| compound | space group | functional | result |
|---|---|---|---|
| Ni₂Au₃CuSn₆ | P-31c, no. 163 | vdW-DF-cx | N(E) within ~0.4 eV of E_F 0.410 states/eV per atom |
| ZrMn₂Ga₃ | P4/mmm, no. 123 | r²SCAN | N(E) within ~0.4 eV of E_F 0.408 states/eV per atom; maximum spin magnetic moment on a single atom 2.970 μ_B |